{"compound": "In3 Ir4 O14 Y1", "space_group": "R-3m", "method": "SevenNet-l3i5 (machine-learned potential)", "K0 [GPa]": 186}
{"compound": "Au3Ag2In2", "space_group": "C2/m", "method": "MACE-MPA-0 (machine-learned potential)", "K0 [GPa]": 64}
{"compound": "Cr1 O4 Sr1", "space_group": "Imma", "method": "CHGNet 0.3.0 (machine-learned potential)", "K0 [GPa]": 26}
{"compound": "Ti2NbNi3Cu3Al3", "space_group": "Imm2", "method": "r²SCAN", "K0 [GPa]": 171}
{"compound": "C2 N3 Ti5", "space_group": "Immm", "method": "PBEsol", "K0 [GPa]": 288}
{"compound": "Ag2 As1 Au2 F1", "space_group": "Fdd2", "method": "PBEsol", "K0 [GPa]": 82}
{"compound": "Ta3NbMo2", "space_group": "P4/mmm", "method": "PBEsol", "K0 [GPa]": 226}
{"compound": "ordered InCl0.6I0.4", "space_group": "C2/m", "method": "PBEsol", "remark": "doubtful: it relaxed to a cell whose proportions differ from the given one's by over 8%", "K0 [GPa]": 14}
{"compound": "F5 K2 Mn1", "space_group": "P4/mmm", "method": "PBEsol", "remark": "not the ground state", "K0 [GPa]": 24}
{"compound": "Co1 Rh1", "space_group": "P-3m1", "method": "PBEsol", "K0 [GPa]": 258}
{"compound": "Cr4GeC2As", "space_group": "P-6m2", "method": "PET-OMat-S (machine-learned potential)", "K0 [GPa]": 175}
{"compound": "Zn3SiGe2P6", "space_group": "C2", "method": "MACE-MPA-0 (machine-learned potential)", "K0 [GPa]": 76}
{"compound": "Ag3 Ga1 Pd4", "space_group": "I4/mmm", "method": "PBEsol", "K0 [GPa]": 160}
{"compound": "As6 La5 Y1", "space_group": "C2/m", "method": "PET-OMAD-S (machine-learned potential)", "K0 [GPa]": 74}
{"compound": "Ca10 N4 S1 Se3", "space_group": "P1", "method": "SevenNet-0 (machine-learned potential)", "K0 [GPa]": 56}
{"compound": "Co1 Cu3", "space_group": "P-6m2", "method": "EAM (force field)", "K0 [GPa]": 139}
{"compound": "Ag3 Ga3 Mg1", "space_group": "R-3", "method": "PET-OMat-S (machine-learned potential)", "K0 [GPa]": 57}
{"compound": "Ir2 Nb1 Ti1 Y1", "space_group": "I-4m2", "method": "PBEsol", "K0 [GPa]": 170}
{"compound": "Fe1 Lu1 N1 O1", "space_group": "P4/mmm", "method": "PET-OMat-S (machine-learned potential)", "K0 [GPa]": 157}
{"compound": "Au4 Hf1 Mn1", "space_group": "P4/mmm", "method": "PBEsol", "K0 [GPa]": 161}
{"compound": "Mo6 Ta1", "space_group": "I4/mmm", "method": "PBEsol", "K0 [GPa]": 271}
{"compound": "Bi4 S1 Se1 Te4", "space_group": "P2/m", "method": "GFN1-xTB (tight binding)", "remark": "doubtful: it relaxed to a cell whose proportions differ from the given one's by over 8%", "K0 [GPa]": 59}
{"compound": "Ru6 Ta3 Ti2 W1", "space_group": "Imm2", "method": "PET-OMat-S (machine-learned potential)", "K0 [GPa]": 236}
{"compound": "SrMoNiP2", "space_group": "I-4m2", "method": "r²SCAN", "K0 [GPa]": 87}